With r2SCAN on HSE06 geometries, we obtain for Fe on Ga's site next to P on N's site in wurtzite GaN (P63mc) (charge 0, spin 5/2, about C3v symmetry, nucleus: P with 3 Ga at 2.22 Å and 1 Fe at 2.25 Å, part of the defect, 2.25 Å from the atom with the most spin) (remark: the isotropic part lacks core polarization) an isotropic ³¹P hyperfine coupling a of 67.7 MHz and an axial ³¹P hyperfine coupling b (A∥ = a + 2b) of 10.7 MHz.

Calculations on substitutional magnesium on the gallium site paired with a vacancy on the phosphorus sublattice in zinc-blende gallium monophosphide (#216) (charge +1, spin 1/2, about C3v symmetry, nucleus: P with 4 Ga at 2.36 Å, 5.77 Å from the atom with the most spin, mean of 6 alike) with r2SCAN on HSE06 geometries (remark: this charge is never the stable one; the isotropic part lacks core polarization) yield an isotropic ³¹P hyperfine coupling a of 14.4 MHz and an axial ³¹P hyperfine coupling b (A∥ = a + 2b) of 1.43 MHz.

With DD-PBE0 on HSE06 geometries, we obtain for In on P's site in zinc-blende InP (F-43m) (charge 0, spin 1, about C3v symmetry, nucleus: P with 4 In at 2.55 to 2.56 Å, 8.37 Å from the atom with the most spin, mean of 6 alike) (remark: the isotropic part lacks core polarization) an isotropic ³¹P hyperfine coupling a of 7.98 MHz and an axial ³¹P hyperfine coupling b (A∥ = a + 2b) of 3.40 MHz.